Simulation summary

Task: estimate the HSE06 result for the (10-10) surface of Y3CuGeS7 (space group P63) (ending in S over S and Y, from the bulk band edges).
Answer: IP 6.29 eV

Task: estimate the r2SCAN result for a (001) slab of Hf₃Si (space group I4/mmm) (top layer 2 Hf, then HfSi).
Answer: work function φ 4.65 eV